First-principles data

## SrAuP (#119)
AM05 results
volume: 22.7 Å³ per atom

## FePt6Au (P4/mmm)
DFT (LDA) results
largest spin moment on one atom: 2.994 μB
orbital moment of the most magnetic element: 0.068 μB

## GaAlBP₃ (#44)
DSH results
computed band gap: 1.57 eV

## TaPd (#129), +3% biaxial strain in the (001) plane
DFT-PBEsol results
density of states within about 0.2 eV of the Fermi level: 0.575 states/eV per atom
mean Fermi velocity: 4.234 10⁵ m/s
energy relative to the unstrained cell: 27.66 meV/atom
mean in-plane stress, positive in tension: 9.068 GPa

## SiC2N4 (Pn-3m), +1% biaxial strain in the (001) plane
vdW-DF2 results
energy relative to the unstrained cell: -0.240 meV/atom
mean in-plane stress, positive in tension: -0.158 GPa

## CrNiSi (#62), spins up-down-up-down
hybrid DFT (HSE06) results
computed band gap: 0.00 eV

## TaW₂SnS₈ (#156)
DFT (LDA) results
computed band gap: 0.00 eV

## AgCu₂Al₄ (#166)
DFT (r2SCAN) results
density of states within about 0.2 eV of the Fermi level: 0.266 states/eV per atom

## Fe₂PtAu₃Ir₂ (#47), -1.6% biaxial strain in the (010) plane
DFT-PBEsol results
density of states within about 0.2 eV of the Fermi level: 1.015 states/eV per atom
spin polarisation near the Fermi level: -47.99 %
largest spin moment on one atom: 3.137 μB
energy relative to the unstrained cell: 6.490 meV/atom
mean in-plane stress, positive in tension: -4.493 GPa

## SrHfPb₂O₆ (#216), on the lattice of CaHfPb2O6
DD-RSH-CAM results
onset of strong absorption (10 per μm): 5.978 eV
reflectance at 589 nm: 12.54 %
refractive index at 589 nm: 2.096
extinction coefficient at 589 nm: 0.000
refractive index at 193 nm: 3.420
extinction coefficient at 193 nm: 0.986

## ordered Mg₀.₄Hg₀.₄Zn₀.₂Se (#44), on the lattice of Mg2Cd2ZnSe5
PET-MAD-S 1.6 (machine-learned potential) results
shear modulus (Hill average): 17.92 GPa
Young's modulus (Hill average): 48.25 GPa
Poisson's ratio (Hill average): 0.346
longitudinal speed of sound in a polycrystal: 3.655 km/s
transverse speed of sound in a polycrystal: 1.773 km/s
elastic Debye temperature: 198.9 K

## SrLaPt₂P₂ (#164), +2% biaxial strain in the (0001) plane
HSEsol results
density of states within about 0.2 eV of the Fermi level: 0.161 states/eV per atom